Calculated properties

According to PW91, ordered SrZr0.5Ti0.5O3 (P4/mbm) has a computed energy gap of 1.93 eV. According to r²SCAN, CuNiSe2 (P3m1) (ε_biax = +1% in the (0001) plane) has an a of 3.845 Å, a unit-cell edge length c of 17.41 Å, a ρ of 6.264 g/cc, a mean nearest-neighbor separation of 2.341 Å, a smallest first-neighbour distance of nickel of 2.319 Å and a largest Ni–ligand distance in the first coordination shell of 2.646 Å.